DFT results

Q: What does r²SCAN on HSE06 geometries give for a Ru-for-Zr substitution (Ru_Zr) in monoclinic zirconium oxide [P21/c] (charge +1, spin 3/2, about C1 symmetry, nucleus: O with 1 Ru at 1.91 Å and 2 Zr at 2.26 to 2.27 Å, 1.91 Å from the atom with the most spin)?
A: The ¹⁷O quadrupole coupling constant is -4.86 MHz and the Voronoi spin population of the atom is 0.229 electrons.

Q: What does PBEsol on HSE06 geometries give for a Ti-for-Hf substitution (Ti_Hf) in hafnium dioxide [Pca21] (charge -2, spin 1, about C1 symmetry, nucleus: O with 2 Hf at 2.03 to 2.04 Å and 1 Ti at 2.15 Å, 2.15 Å from the atom with the most spin) (remark: the electron may be partly the host's own; the sign means little, as η is near 1)?
A: The ¹⁷O quadrupole coupling constant is 1.24 MHz.

Q: What does r²SCAN on HSE06 geometries give for a La-for-Al substitution next to an O interstitial (La_Al–O_i) in alpha-aluminium oxide [R-3c] (charge +1, spin 1/2, about C1 symmetry, nucleus: O with 4 Al at 1.82 to 1.99 Å, 2.96 Å from the atom with the most spin)?
A: The ¹⁷O quadrupole coupling constant is 2.53 MHz and the Voronoi spin population of the atom is 0.012 electrons.

Task: estimate the r²SCAN on HSE06 geometries result for a La-for-Zr substitution next to a N-for-O substitution (La_Zr–N_O) in zirconium orthosilicate [I41/amd] (charge 0, spin 1, about Cs symmetry, nucleus: O with 1 Si at 1.61 Å, 1 Zr at 2.16 Å and 1 La at 2.34 Å, 2.76 Å from the atom with the most spin) (remark: the ground state is unsure).
Answer: ¹⁷O quadrupole coupling constant -2.84 MHz and Voronoi spin population of the atom 0.015 electrons

Task: estimate the r²SCAN on HSE06 geometries result for a vanadium-for-Ti substitution in anatase (titania) (charge 0, spin 1/2, about Cs symmetry, nucleus: O with 1 V at 1.77 Å and 2 Ti at 2.05 to 2.07 Å, 1.77 Å from the atom with the most spin).
Answer: ¹⁷O quadrupole coupling constant -1.43 MHz and Voronoi spin population of the atom -0.045 electrons

Q: What does r²SCAN on HSE06 geometries give for S on O's site next to interstitial O in α-quartz SiO2 [P3221] (charge -1, spin 1/2, about C1 symmetry, nucleus: O with 2 Si at 1.57 to 1.71 Å, 2.72 Å from the atom with the most spin) (remark: this charge is never the stable one)?
A: The ¹⁷O quadrupole coupling constant is -5.11 MHz and the Voronoi spin population of the atom is 0.017 electrons.